First-principles data

Crystal & Case & Theory & Harmonic wavenumber [cm-1] & Harmonic wavenumber (¹⁰B in place of ¹¹B at the defect's B) [cm-1] \\
\hline
germanium & B-O pair (B$_\text{Ge}$–O$_\text{i}$), at the measured lattice, charge -1, C1 but nearly Cs symmetry, local vibrational mode: the 4th highest of 5, an asymmetric Ge-B-Ge stretch & r2SCAN meta-GGA & 489 & 511 \\